{"compound": "ZnInGaO4 (IGZO)", "space_group": "R3m, rhombohedral", "system": "Gd on the Ga site (Gd_Ga), ordered model, neutral, 1e20 defects/cm³", "method": "r2SCAN + T-matrix and Boltzmann transport", "remark": "this method missed its lab check; the real, disordered material conducts heat much less well", "mean phonon-defect scattering rate from the mass change alone (0.5 THz) [ns⁻¹]": 0.0096, "mean phonon-defect scattering rate from the mass change alone (1 THz) [ns⁻¹]": 0.17, "mean phonon-defect scattering rate from the mass change alone (1.5 THz) [ns⁻¹]": 1.1, "mean phonon-defect scattering rate from the mass change alone (2 THz) [ns⁻¹]": 3.6, "mean phonon-defect scattering rate from the mass change alone (3 THz) [ns⁻¹]": 8.1, "mean phonon-defect scattering rate from the mass change alone (4 THz) [ns⁻¹]": 40}
{"compound": "GaSb (gallium(III) antimonide)", "system": "Co on the Ga site (Co_Ga), charge -1, 3 unpaired electrons, no free-carrier scattering, 1e20 defects/cm³", "method": "r2SCAN + T-matrix and Boltzmann transport", "remark": "this method missed its lab check on dopants that give free carriers; leaves out scattering by the defect's spin or reorientation", "mean phonon-defect scattering rate from the mass change alone (0.5 THz) [ns⁻¹]": 0.00046, "mean phonon-defect scattering rate from the mass change alone (1 THz) [ns⁻¹]": 0.011, "mean phonon-defect scattering rate from the mass change alone (1.5 THz) [ns⁻¹]": 0.17, "mean phonon-defect scattering rate from the mass change alone (2 THz) [ns⁻¹]": 0.60, "mean phonon-defect scattering rate from the mass change alone (3 THz) [ns⁻¹]": 0.068}
{"compound": "C", "space_group": "Fd-3m", "system": "Bi on C's site, neutral, 1 unpaired electron, 1e20 defects/cm³", "method": "PBEsol (partly with r2SCAN force constants) + T-matrix and Boltzmann transport", "remark": "the same calculation in r2SCAN missed its lab check; leaves out scattering by the defect's spin or reorientation; from a small supercell, whose images affect the defect strongly", "mean phonon-defect scattering rate from the mass change alone (4 THz) [ns⁻¹]": 50, "mean phonon-defect scattering rate from the mass change alone (6 THz) [ns⁻¹]": 1300, "mean phonon-defect scattering rate from the mass change alone (8 THz) [ns⁻¹]": 160, "mean phonon-defect scattering rate from the mass change alone (12 THz) [ns⁻¹]": 67, "mean phonon-defect scattering rate from the mass change alone (16 THz) [ns⁻¹]": 53, "mean phonon-defect scattering rate from the mass change alone (24 THz) [ns⁻¹]": 80}
{"compound": "rutile tin(IV) oxide", "system": "Cr on the Sn site (Cr_Sn), neutral, 2 unpaired electrons, 1e20 defects/cm³", "method": "r2SCAN + T-matrix and Boltzmann transport", "remark": "this method missed its lab check; leaves out scattering by the defect's spin or reorientation", "mean phonon-defect scattering rate from the mass change alone (1.5 THz) [ns⁻¹]": 0.24, "mean phonon-defect scattering rate from the mass change alone (2 THz) [ns⁻¹]": 0.80, "mean phonon-defect scattering rate from the mass change alone (3 THz) [ns⁻¹]": 4.9, "mean phonon-defect scattering rate from the mass change alone (4 THz) [ns⁻¹]": 23, "mean phonon-defect scattering rate from the mass change alone (6 THz) [ns⁻¹]": 45, "mean phonon-defect scattering rate from the mass change alone (8 THz) [ns⁻¹]": 38}
{"compound": "cubic boron monoarsenide", "space_group": "F-43m, cubic", "system": "Mo on the B site (Mo_B), neutral, 1 unpaired electron, 1e20 defects/cm³", "method": "r2SCAN + T-matrix and Boltzmann transport", "remark": "this method missed its lab check; leaves out scattering by the defect's spin or reorientation; rough, as its electronic state depends on the k-points", "mean phonon-defect scattering rate from the mass change alone (1.5 THz) [ns⁻¹]": 0.35, "mean phonon-defect scattering rate from the mass change alone (2 THz) [ns⁻¹]": 1.4, "mean phonon-defect scattering rate from the mass change alone (3 THz) [ns⁻¹]": 15, "mean phonon-defect scattering rate from the mass change alone (4 THz) [ns⁻¹]": 94, "mean phonon-defect scattering rate from the mass change alone (6 THz) [ns⁻¹]": 32, "mean phonon-defect scattering rate from the mass change alone (8 THz) [ns⁻¹]": 33}
{"compound": "corundum-type gallium sesquioxide", "system": "La on the Ga site (La_Ga), neutral, La relaxed off the site, 1e20 defects/cm³", "method": "HSE06 (partly with r2SCAN force constants) + T-matrix and Boltzmann transport", "remark": "the same calculation in r2SCAN missed its lab check; the change in the bonds probably reaches beyond the atoms calculated", "mean phonon-defect scattering rate from the mass change alone (1.5 THz) [ns⁻¹]": 0.31, "mean phonon-defect scattering rate from the mass change alone (2 THz) [ns⁻¹]": 1.3, "mean phonon-defect scattering rate from the mass change alone (3 THz) [ns⁻¹]": 22, "mean phonon-defect scattering rate from the mass change alone (4 THz) [ns⁻¹]": 46, "mean phonon-defect scattering rate from the mass change alone (6 THz) [ns⁻¹]": 30, "mean phonon-defect scattering rate from the mass change alone (8 THz) [ns⁻¹]": 29}
{"compound": "monoclinic HfO2", "space_group": "P21/c", "system": "Mn on Hf's site, charge -2, 5 unpaired electrons, no free-carrier scattering, 1e20 defects/cm³", "method": "PBEsol (partly with r2SCAN force constants) + T-matrix and Boltzmann transport", "remark": "the same calculation in r2SCAN missed its lab check on dopants that give free carriers; leaves out scattering by the defect's spin or reorientation; the host's anharmonic force constants fit less well than usual", "mean phonon-defect scattering rate from the mass change alone (1.5 THz) [ns⁻¹]": 0.53, "mean phonon-defect scattering rate from the mass change alone (2 THz) [ns⁻¹]": 1.7, "mean phonon-defect scattering rate from the mass change alone (3 THz) [ns⁻¹]": 9.8, "mean phonon-defect scattering rate from the mass change alone (4 THz) [ns⁻¹]": 34, "mean phonon-defect scattering rate from the mass change alone (6 THz) [ns⁻¹]": 49, "mean phonon-defect scattering rate from the mass change alone (8 THz) [ns⁻¹]": 35}
{"compound": "ZnO (zinc monoxide)", "system": "N on the O site (N_O), charge +1, 2 unpaired electrons, no free-carrier scattering, 1e20 defects/cm³", "method": "HSE06 (partly with r2SCAN force constants) + T-matrix and Boltzmann transport", "remark": "the same calculation in r2SCAN missed its lab check on dopants that give free carriers; leaves out scattering by the defect's spin or reorientation; from a small supercell, whose images affect the defect strongly", "mean phonon-defect scattering rate from the mass change alone (1.5 THz) [ns⁻¹]": 0.00064, "mean phonon-defect scattering rate from the mass change alone (2 THz) [ns⁻¹]": 0.0019, "mean phonon-defect scattering rate from the mass change alone (3 THz) [ns⁻¹]": 0.014, "mean phonon-defect scattering rate from the mass change alone (4 THz) [ns⁻¹]": 0.015}
{"compound": "bixbyite diindium trioxide", "system": "B on the In site (B_In), C2-symmetric In site, charge +3, 1 unpaired electron, B relaxed off the site, no free-carrier scattering, 1e20 defects/cm³", "method": "HSE06 (partly with r2SCAN force constants) + T-matrix and Boltzmann transport", "remark": "the same calculation in r2SCAN missed its lab check on dopants that give free carriers; leaves out scattering by the defect's spin or reorientation", "mean phonon-defect scattering rate from the mass change alone (0.5 THz) [ns⁻¹]": 0.012, "mean phonon-defect scattering rate from the mass change alone (1 THz) [ns⁻¹]": 0.17, "mean phonon-defect scattering rate from the mass change alone (1.5 THz) [ns⁻¹]": 0.80, "mean phonon-defect scattering rate from the mass change alone (2 THz) [ns⁻¹]": 2.3, "mean phonon-defect scattering rate from the mass change alone (3 THz) [ns⁻¹]": 11, "mean phonon-defect scattering rate from the mass change alone (4 THz) [ns⁻¹]": 35}
{"compound": "zinc-blende boron nitride", "system": "Fe on the B site (Fe_B), charge -2, 3 unpaired electrons, no free-carrier scattering, 1e20 defects/cm³", "method": "r2SCAN + T-matrix and Boltzmann transport", "remark": "this method missed its lab check on dopants that give free carriers; leaves out scattering by the defect's spin or reorientation", "mean phonon-defect scattering rate from the mass change alone (3 THz) [ns⁻¹]": 0.34, "mean phonon-defect scattering rate from the mass change alone (4 THz) [ns⁻¹]": 1.3, "mean phonon-defect scattering rate from the mass change alone (6 THz) [ns⁻¹]": 12, "mean phonon-defect scattering rate from the mass change alone (8 THz) [ns⁻¹]": 120, "mean phonon-defect scattering rate from the mass change alone (12 THz) [ns⁻¹]": 160, "mean phonon-defect scattering rate from the mass change alone (16 THz) [ns⁻¹]": 69}
{"compound": "GaP (gallium monophosphide)", "system": "Ru on the Ga site (Ru_Ga), charge +1, no free-carrier scattering, 1e20 defects/cm³", "method": "HSE06 (partly with r2SCAN force constants) + T-matrix and Boltzmann transport", "remark": "the same calculation in r2SCAN missed its lab check on dopants that give free carriers; from a small supercell, whose images affect the defect strongly", "mean phonon-defect scattering rate from the mass change alone (0.5 THz) [ns⁻¹]": 0.0018, "mean phonon-defect scattering rate from the mass change alone (1 THz) [ns⁻¹]": 0.035, "mean phonon-defect scattering rate from the mass change alone (1.5 THz) [ns⁻¹]": 0.25, "mean phonon-defect scattering rate from the mass change alone (2 THz) [ns⁻¹]": 1.5, "mean phonon-defect scattering rate from the mass change alone (3 THz) [ns⁻¹]": 19}
{"compound": "corundum (aluminum(III) oxide)", "system": "C on the O site (C_O), neutral, 2 unpaired electrons, 1e20 defects/cm³", "method": "HSE06 (partly with r2SCAN force constants) + T-matrix and Boltzmann transport", "remark": "the same calculation in r2SCAN missed its lab check; leaves out scattering by the defect's spin or reorientation", "mean phonon-defect scattering rate from the mass change alone (2 THz) [ns⁻¹]": 0.0015, "mean phonon-defect scattering rate from the mass change alone (3 THz) [ns⁻¹]": 0.0075, "mean phonon-defect scattering rate from the mass change alone (4 THz) [ns⁻¹]": 0.023, "mean phonon-defect scattering rate from the mass change alone (6 THz) [ns⁻¹]": 0.12, "mean phonon-defect scattering rate from the mass change alone (8 THz) [ns⁻¹]": 0.26, "mean phonon-defect scattering rate from the mass change alone (12 THz) [ns⁻¹]": 5.7}